First-principles data

Compound; Space group; Theory; Result
TaAs2; C2/m; vdW-DF3-opt2; E_form -0.5 eV atom⁻¹
Li2Se2; P6_3/mmc, No. 194; r2SCAN; net magnetization 0.0 μB/atom